{"formula": "ThZnGe2", "sg": "I4/mmm", "xc": "r2SCAN", "λ_dip (reflectance) [nm]": 630, "reflectance at the dip [%]": 48}
{"formula": "Nd2CuO4", "sg": "Cmce", "xc": "r2SCAN shifted to the HSE06 gap", "RI (long-wavelength limit)": 2.17, "optical permittivity ε_opt": 4.70, "optical constant n at 589 nm": 2.25, "zero-frequency electronic birefringence Δn(0)": 0.224, "Δn at 589 nm": 0.307, "V-number": 17}